Calculated properties

Compound; Symmetry; Case; Functional; Remark; Vertical photoionization energy for electron emission from charge state -1 [eV]
monoclinic hafnia; P2_1/c; Mo_Hf defect, total magnetic moment 2 μB for q = 0 and 3 μB for q = -1; r2SCAN; such energies were too low in their lab check; 2.52